Calculated properties

CdPbSe2 (Pnma) by r2SCAN+rVV10 → formation energy from the elements -0.64 eV/atom
RbOCN (Cm) by r2SCAN+rVV10 → formation energy from the elements -1.09 eV/atom
CrK4Se2Cl3 (R-3m) by r2SCAN+rVV10 → formation energy from the elements -1.78 eV/atom
Na3Mn2S4 (C2) by r2SCAN → formation energy from the elements -1.11 eV/atom
Rh2KPS (Pnma) by r2SCAN+rVV10 → formation energy from the elements -0.73 eV/atom
Be2CaSe3 (Cmc21) by r2SCAN+rVV10 → formation energy from the elements -1.27 eV/atom
OsWSi3 (I4mm), spin-restricted by r2SCAN → formation energy from the elements -0.17 eV/atom
K2TeI6 (P4/mnc) by r2SCAN+rVV10 → formation energy from the elements -0.84 eV/atom